With PBE+D3(BJ), we obtain for a sheet of Sb2Se3 (Pnma) (2 layers) (remark: doubtful) an electron band mass of 0.19 m₀.
Calculations on a nanosheet of 2H-WTe₂ (No. 194) (3 layers) with rev-vdW-DF2 yield an electron band mass of 0.45 m₀.
With PBE+D3(BJ), we obtain for a nanosheet of Bi₄Te₃S₃ an electron band mass of 0.13 m₀.
With PBE+D3, we obtain for Al₄P₃As (No. 160) an electron band mass of 0.33 m₀.
With PW91, we obtain for AlInSc2O6 (R3) an electron band mass of 0.46 m₀.
Calculations on Hf4TiSnSiGeO16 (Pmmm) with r²SCAN yield an electron band mass of 1.63 m₀.
With r²SCAN, we obtain for Sn2PbO4 (P42/mbc) an electron band mass of 0.28 m₀.
With LDA, we obtain for SnRbCsCl₆ (No. 216) an electron band mass of 0.49 m₀.